HSEsol predicts that a two-dimensional structure of ordered CrOBr0.75Cl0.25 has a net magnetic moment μ of 1.0 μ_B/atom.
GGA-PBE gives a vanadium atom occupying a W lattice site in ordered W0.5Mo0.5O3 in P4mm (under -1.5% of biaxial strain in the (001) plane, 1 in 4) (remark: doubtful) a M_tot per cell of 0.106 μ_B and a largest local spin magnetic moment μ_spin of 0.008 μ_B.
DFT-LDA predicts that CdZn5Te3Se3 in Cm has a density ρ of 5.800 g/cm3, a nearest-neighbor distance averaged over all atoms of 2.480 Å, a lattice constant a of 20.55 Å, a lattice parameter b of 4.140 Å, a unit cell dimension c of 7.177 Å and a conventional-cell β of 96.62 °.
r²SCAN gives a (010) slab of shcherbinaite (divanadium pentoxide) (11.7 Å film) an ionization potential (IP) of 6.9 eV.